First-principles data

reaction Al(N(CH3)2)3* → Al(N(CH3)2)2* + N(CH3)2* on Al-terminated RuAl(100) precovered with 1.9 (EtCp) per nm², 1.61 nm² cell
functional: harmonic transition-state theory on r²SCAN+rVV10//rev-vdW-DF2
remark: the same calculation in rev-vdW-DF2 missed its lab check on clean surfaces' barriers; the layer rearranges into a higher form than its reference, and a lower one may exist; the layer has a lower arrangement that the search missed; the search may have missed a lower arrangement of the layer; may be too fast, as any rise to the separated fragments isn't counted
log10(k<sub>f</sub>/s⁻¹) at 200 °C: 2.7
log10(k<sub>f</sub>/s⁻¹) at 300 °C: 4.6
log10(k<sub>f</sub>/s⁻¹) at 400 °C: 5.9

interstitial H in the near-interface region of the Al<sub>2</sub>O<sub>3</sub>/Al<sub>0.25</sub>Ga<sub>0.75</sub>N(0001) system, 4.6 Å into the amorphous Al2O3 from interface 2, the N face, (000-1), of Al0.25Ga0.75N against Al2O3, bonded to 1 O at charge +1, bonded to 2 Al at charge -1
functional: DFT (r2SCAN)
remark: one site in one model; its depth differs with its charge; the same calculation in HSE06 missed its lab check
effective correlation energy U for defect charge q = 0: -3.18 eV

B absorbed interstitially below the TiN(100) surface, 1.4 B atoms/nm², most stable site 2.15 to 4.3 Å deep
functional: rev-vdW-DF2
lowest of three vibrational eigenfrequencies with only the B atom free to move: 763 cm⁻¹
middle of the three vibrational frequencies of B (host atoms fixed): 787 cm⁻¹
largest of the three boron vibration frequencies in the rigid-lattice approximation: 810 cm⁻¹

amorphous Ga-Zn mixed oxide with a molar Ga-to-Zn ratio of 1:2, O atom (bonded to 2 Ga and 1 Zn; 2.42 Å from the defect) at an O vacancy holding two H (charge +2; as one H on metal and a hydroxyl; the missing O was bonded to 1 Ga and 3 Zn; nearest metals Ga at 1.7 Å, Zn at 2.1 Å, Zn at 2.3 Å, Zn at 2.9 Å and Ga at 3.4 Å)
functional: DFT (r2SCAN)
remark: not checked against measurements; a learned potential made the glass; without the cell's charged background, about 0.2 eV higher per unit of positive charge; with the core hole its sign may differ
initial-state O 1s binding energy relative to the average for oxygen in the defect-free film: 0.41 eV
initial-state ΔBE(O 1s) vs. the same atom without the defect: 0.43 eV

clean In<sub>0.5</sub>Ga<sub>0.5</sub>As(110) surface, surface In atom (bonded to 3 As, and to O of the adsorbate; 0.5 Å below the adsorbate-free surface's top heavy atom) beside intact adsorbed O2, coverage 0.69 per nm²
functional: r²SCAN+rVV10
remark: the alloy is an ordered stand-in; a bond of the surface opens
In-As bond length (min): 2.61 Å
max. In-As bond distance: 2.68 Å
indium–oxygen bond distance to the adsorbate: 2.39 Å

single Cl atom adsorbed on Pd(100)
functional: transition-state theory on r²SCAN+rVV10 with PBEsol's prefactor
remark: this method missed its lab check on barriers; the slab's magnetism may be an artefact
jump rate per path along the easiest diffusion direction at 25 °C: 7.7e+08 s⁻¹
jump rate per path along the easiest diffusion direction at 100 °C: 3.8e+09 s⁻¹
jump rate per path along the easiest diffusion direction at 250 °C: 2.3e+10 s⁻¹
jump rate per path along the easiest diffusion direction at 400 °C: 6.3e+10 s⁻¹

MoO<sub>2</sub>Br<sub>2</sub>(ads) → MoOBr<sub>2</sub>(ads) + O(ads) on MoSi<sub>2</sub>(112) (tetragonal, Si termination, Mo precoverage 19.4 nm⁻²), 1.24 nm² cell
functional: harmonic transition-state theory on optB88-vdW//rev-vdW-DF2
remark: the same calculation in rev-vdW-DF2 missed its lab check on clean surfaces' barriers; the barrier may be far too high, as the path may not begin at the reactant's lowest pose; may be too fast, as any rise to the separated fragments isn't counted
log10 of the reaction probability per gas-surface collision at 300 °C: 0.0

underdense amorphous InGaZnO<sub>4</sub> of density 4.75 g/cm³, H atom (neighbours In at 1.88 Å (which has 4 O), In at 1.97 Å (4 O); nearest O at 2.73 and 2.85 Å) at an O vacancy holding one H (charge 0; as H on metal; the missing O was bonded to 3 In; nearest metals In at 2.3 Å, In at 2.3 Å, In at 3.0 Å, Zn at 3.2 Å and Ga at 3.2 Å)
functional: LAK on r²SCAN geometries
remark: not checked against measurements; a learned potential made the glass; this form is never the stable one in HSE06
isotropic hyperfine constant A<sub>iso</sub> of ¹H: 64 MHz
A<sub>min</sub>(¹H) (hyperfine principal value of smallest magnitude): 62.4 MHz
second-strongest principal hyperfine coupling to the hydrogen-1 nucleus: 62.7 MHz
largest-magnitude eigenvalue of the ¹H hyperfine matrix: 67.0 MHz